Computed values

* platinum vanadium telluride PtV$_{2}$Te$_{6}$, substitutional antimony impurity at the tellurium site (next to 1 Pt and 2 V) in a sheet, 1 out of 18: TM (remark: doubtful: it includes the strain energy of another functional's geometry) substitution energy 0.9 eV
* intermetallic WFeIr$_{6}$ [P4/mmm], substitutional platinum impurity at the iridium site (site 2 of 2), 1 out of 24: hybrid DFT (HSE06) (remark: doubtful: it includes the strain energy of another functional's geometry) substitution energy -0.2 eV
* intermetallic MnPt$_{2}$Al$_{4}$ [R$\bar{3}$m], neutral aluminum interstitial, supercell size: 28 atoms, reference: pure elements: MS-PBEl (remark: doubtful: it includes the strain energy of another functional's geometry) formation energy 1.6 eV
* CaO$_{4}$Cl$_{2}$ [Ccce], 2D form, N = 2 layers: r2SCAN+D4 theoretical band gap 3.4 eV
* intermetallic Ag$_{2}$Al (100) surface [C2/c], d$_{slab}$ = 7.1 Å: DFT (PBEsol) work function 4.4 eV
* tetragonal SrCuO$_{2}$: TM density of states within about 0.4 eV of the Fermi level 0.187 states/eV per atom
* intermetallic FePtNi$_{2}$ [I$\bar{4}$m2]: EAM (force field) elastic constant C44 98.86 GPa, Poisson's ratio (Hill average) 0.365
* intermetallic Ir$_{8}$Rh$_{2}$Co [C2/m]: BLYP net magnetic moment 0.1 μB/atom
* beryllium zinc sulfide BeZn$_{3}$S$_{4}$ [Fmm2]: DFT (PBEsol) (remark: doubtful: it relaxed to a cell whose proportions differ from the given one's by over 8%) volume 18 Å³/atom
* Ga$_{5}$AlAs$_{2}$Sb$_{4}$ [Cm], neutral hydrogen interstitial defect, 36-atom host supercell: mTASK theoretical widest gap near the Fermi level 0.639 eV, theoretical gap between filled and empty levels 0.000 eV
* radium gallium arsenide RaGaAs [P3m1], (11$\bar{2}$0) surface plane, d$_{slab}$ = 8.7 Å: hybrid DFT (HSE06) electron affinity 2.6 eV
* intermetallic Ir$_{5}$Rh [Amm2], substitutional silver impurity at the rhodium site, 1 out of 6: DFT (r2SCAN) density of states within about 0.4 eV of the Fermi level 1.204 states/eV per atom
* barium copper phosphide Ba$_{3}$Cu$_{4}$P$_{4}$ [P$\bar{3}$m1], neutral boron interstitial defect, supercell size: 33 atoms, reference: pure elements: SOGGA (remark: doubtful: it includes the strain energy of another functional's geometry) formation energy 0.0 eV
* intermetallic CoAu$_{2}$AgIn (11$\bar{2}$0) surface [P3m1], d$_{slab}$ = 6.5 Å: HISS density of states within about 0.2 eV of the Fermi level 0.289 states/eV per atom, spin polarisation near the Fermi level -0.94 %, largest spin moment on one atom 2.007 μB
* In$_{2}$PAs [P$\bar{6}$m2]: hybrid DFT (HSE06) theoretical band gap 0.0 eV
* intermetallic Pd$_{3}$CuZn [Cmcm]: DFT (r2SCAN) (remark: doubtful) density of states within about 0.2 eV of the Fermi level 0.379 states/eV per atom